Formula, System, Method, Remark, Result
the asymmetric 50.1° grain boundary (2 -3 0)/(-2 8 -7) (Σ39) in CsCl-type RuAl, -, r2SCAN + Landauer transport, this method missed its lab check on pure metals' clean boundaries, AR 1.41 fΩ m²; 1 − T̄ for electrons incident from the (2 -3 0) grain (T̄ = mean transmission probability) 65.7 %; 1 − T̄ for electrons incident from the (-2 8 -7) grain (T̄ = mean transmission probability) 65.8 %; G/A (Landauer) 0.4660 ×10¹⁵ S/m²
"Mo(110)/TaC(001)/Mo(110) stack (bcc Mo, 4 atomic planes of rocksalt TaC)", "layers given from bottom to top, coincidence supercell of 7:5:7 surface cells, strain ≤ 0.8%, close-packed directions rotated by 9° then 9° from one crystal to the next", r2SCAN + Landauer transport, this method missed its lab check on sharp joins of pure metals; an idealized interface, AR 2.68 fΩ m²; R̄ 75.6 %; G/A (Landauer) 0.2820 ×10¹⁵ S/m²
Σ83 (735)[11-2] symmetric tilt grain boundary in bcc Mo, -, r2SCAN + Landauer transport, this method missed its lab check; may not be converged, AR 0.819 fΩ m²; R̄ 49.4 %; G/A (Landauer) 0.6036 ×10¹⁵ S/m²
the bcc Mo(110) / CsCl-type IrAl(110) junction, "listed from the bottom up, matched at 4:2 surface cells, strained by up to 2.6%, close-packed rows parallel", r2SCAN + Landauer transport, this method missed its lab check on sharp joins of pure metals; an idealized interface, AR 7.99 fΩ m²; mean electron reflectivity seen from the lower Mo 91.9 %; mean electron reflection probability for incidence from the upper IrAl 66.9 %; G/A (Landauer) 0.09941 ×10¹⁵ S/m²
Σ57 (445)[1-10] symmetric tilt grain boundary in fcc Al, -, r2SCAN + Landauer transport, this method missed its lab check, AR 0.292 fΩ m²; R̄ 28.9 %; G/A (Landauer) 0.9920 ×10¹⁵ S/m²
(314) twin boundary in C11b MoSi2, -, LAK + Landauer transport, "the same calculation in r2SCAN missed its lab check on pure metals' clean boundaries; sensitive to the cell, as the crystal has few channels", AR 14.8 fΩ m²; R̄ 63.0 %; G/A (Landauer) 0.04270 ×10¹⁵ S/m²
"[111] asymmetric tilt GB, 56.4°, (-5 9 -4)/(-18 7 11), in fcc Ir", -, r2SCAN + Landauer transport, this method missed its lab check; may depend on the cell's size; may not be converged, AR 0.618 fΩ m²; 1 − T̄ for electrons incident from the (-5 9 -4) grain (T̄ = mean transmission probability) 55.2 %; 1 − T̄ for electrons incident from the (-18 7 11) grain (T̄ = mean transmission probability) 55.4 %; G/A (Landauer) 0.8945 ×10¹⁵ S/m²
MnP-type NiSi(010) / one sheet of h-BN / MnP-type NiSi(010) junction, "listed from the bottom up, matched at 3:16:3 surface cells, strained by up to 2%, each crystal's close-packed rows turned from the last one's by 10° then 10°, taking the sheet's zigzag rows", r2SCAN + Landauer transport, this method missed its lab check on sharp joins of pure metals; an idealized interface; a layer is distorted or partly rebuilt; a lower structure may exist, AR 31.6 fΩ m²; R̄ 94.9 %; G/A (Landauer) 0.03004 ×10¹⁵ S/m²
D513 Ni2Al3(11-20) / 7 atomic planes of Ta-terminated rock-salt TaN(111) / D513 Ni2Al3(11-20) junction, "layers bottom-up, 4:16:4 surface cells, max. strain 2.1%, close-packed directions parallel", r2SCAN + Landauer transport, this method missed its lab check on sharp joins of pure metals; an idealized interface, AR 3.60 fΩ m²; R̄ 67.0 %; G/A (Landauer) 0.1859 ×10¹⁵ S/m²
Σ33 (714)[11-2] symmetric tilt grain boundary in fcc Rh, -, r2SCAN + Landauer transport, this method missed its lab check; the boundary changed form in its last relaxation, AR 0.353 fΩ m²; R̄ 45.3 %; G/A (Landauer) 1.285 ×10¹⁵ S/m²
7 atomic layers of N-terminated rocksalt TiN(111) between MnP-type PtSi(010) leads, "layers given from bottom to top, coincidence supercell of 3:13:3 surface cells, strain ≤ 2.8%, close-packed directions rotated by 1° then 1° from one crystal to the next", PBEsol + Landauer transport, the same calculation in r2SCAN missed its lab check on sharp joins of pure metals; an idealized interface; a lower structure may exist, AR 6.44 fΩ m²; R̄ 73.5 %; G/A (Landauer) 0.1142 ×10¹⁵ S/m²
bcc-Mo(110)/fcc-Cu(111) interface at an interfacial F coverage of 7.8 atoms nm⁻², "bottom-to-top order, 11:14 surface-cell match, maximum strain 1.7%, 4° twist between close-packed rows of successive crystals", PBEsol + Landauer transport, the same calculation in r2SCAN missed its lab check on sharp joins of pure metals; an idealized interface, AR 1.86 fΩ m²; mean electron reflectivity seen from the lower Mo 69.3 %; mean electron reflection probability for incidence from the upper Cu 67.1 %; G/A (Landauer) 0.3666 ×10¹⁵ S/m²
the (21-33) twin boundary in hcp Os, -, PBEsol + SOC + Landauer transport, the same calculation in r2SCAN missed its lab check, AR 0.931 fΩ m²; R̄ 55.1 %; G/A (Landauer) 0.5913 ×10¹⁵ S/m²
"Cu(111)/WSi2(110) heterointerface (fcc Cu, C11b WSi2)", "bottom-to-top order, commensurate at 3:1 surface unit cells, ≤1.9% strain, close-packed directions aligned", LAK + Landauer transport, "the same calculation in r2SCAN missed its lab check on sharp joins of pure metals; an idealized interface; sensitive to the cell, as the crystal has few channels", AR 11.8 fΩ m²; mean electron reflectivity seen from the lower Cu 94.4 %; mean electron reflection probability for incidence from the upper WSi2 52.2 %; G/A (Landauer) 0.06196 ×10¹⁵ S/m²
fcc Ir(111) / 6 atomic planes of Ta-terminated anti-CdI2-type Ta2N(0001) / fcc Ir(111) junction, "bottom-up layer order, 9:7:9 surface meshes in the common cell, largest strain 0.2%, in-plane misorientation of close-packed rows 19° between layers 1 and 2 and 19° between layers 2 and 3, crystal axes of the two leads aligned", PBEsol + Landauer transport, the same calculation in r2SCAN missed its lab check on sharp joins of pure metals; an idealized interface, AR 1.26 fΩ m²; R̄ 70.5 %; G/A (Landauer) 0.5604 ×10¹⁵ S/m²
hcp Ru (31-43) twin boundary, -, r2SCAN + Landauer transport, this method missed its lab check, AR 0.598 fΩ m²; R̄ 49.0 %; G/A (Landauer) 0.8194 ×10¹⁵ S/m²
the Σ11 (441)/(-2-25)[1-10] asymmetric tilt grain boundary in bcc W, -, LAK + Landauer transport, the same calculation in r2SCAN missed its lab check, AR 2.20 fΩ m²; 1 − T̄ for electrons incident from the (441) grain (T̄ = mean transmission probability) 60.5 %; 1 − T̄ for electrons incident from the (-2-25) grain (T̄ = mean transmission probability) 62.3 %; G/A (Landauer) 0.2793 ×10¹⁵ S/m²
bcc Mo(110) / 7.2 Cl atoms per nm² / hcp Ru(0001) junction, "bottom-to-top order, 14:15 surface-cell match, maximum strain 1.4%, 11° twist between close-packed rows of successive crystals", r2SCAN + Landauer transport, this method missed its lab check on sharp joins of pure metals; an idealized interface; a lower structure may exist, AR 1.59 fΩ m²; mean electron reflectivity seen from the lower Mo 63.3 %; mean electron reflection probability for incidence from the upper Ru 74.1 %; G/A (Landauer) 0.4324 ×10¹⁵ S/m²
"[110] asymmetric tilt GB, 12.7°, (-6 6 7)/(-7 7 5), in fcc Cu", -, r2SCAN + Landauer transport, this method missed its lab check; a lower structure may exist; may depend on the cell's size; may not be converged, AR 0.135 fΩ m²; 1 − T̄ for electrons incident from the (-6 6 7) grain (T̄ = mean transmission probability) 12.9 %; 1 − T̄ for electrons incident from the (-7 7 5) grain (T̄ = mean transmission probability) 13.3 %; G/A (Landauer) 0.9693 ×10¹⁵ S/m²
Σ5 (430)/(100)[001] asymmetric tilt grain boundary in fcc Ag, -, LAK + Landauer transport, the same calculation in r2SCAN missed its lab check, AR 0.199 fΩ m²; 1 − T̄ for electrons incident from the (430) grain (T̄ = mean transmission probability) 17.2 %; 1 − T̄ for electrons incident from the (100) grain (T̄ = mean transmission probability) 12.6 %; G/A (Landauer) 0.7481 ×10¹⁵ S/m²
Σ5 (001) twist grain boundary in CsCl-type NiAl, -, r2SCAN + Landauer transport, this method missed its lab check on pure metals' clean boundaries, AR 1.15 fΩ m²; R̄ 53.1 %; G/A (Landauer) 0.4619 ×10¹⁵ S/m²
Σ33 (225)[1-10] symmetric tilt grain boundary in bcc Ta, -, PBEsol + SOC + Landauer transport, the same calculation in r2SCAN missed its lab check; may depend on the cell's size, AR 0.660 fΩ m²; R̄ 53.9 %; G/A (Landauer) 0.8171 ×10¹⁵ S/m²
asymmetric 27.8° grain boundary (2 -8 7)/(-10 4 1) (Σ13) in CsCl-type IrAl, -, LAK + Landauer transport, the same calculation in r2SCAN missed its lab check on pure metals' clean boundaries; a form of nearly equal energy has another resistance; may not be converged, AR 9.39 fΩ m²; 1 − T̄ for electrons incident from the (2 -8 7) grain (T̄ = mean transmission probability) 72.4 %; 1 − T̄ for electrons incident from the (-10 4 1) grain (T̄ = mean transmission probability) 72.8 %; G/A (Landauer) 0.07733 ×10¹⁵ S/m²
bcc Mo(110) / Zr-terminated CuAl2-type Zr2Si(110) junction, "bottom-to-top order, commensurate at 10:3 surface unit cells, ≤1.5% strain, close-packed directions aligned", r2SCAN + Landauer transport, this method missed its lab check on sharp joins of pure metals; an idealized interface, AR 4.12 fΩ m²; mean electron reflectivity seen from the lower Mo 85.8 %; mean electron reflection probability for incidence from the upper Zr2Si 45.7 %; G/A (Landauer) 0.1597 ×10¹⁵ S/m²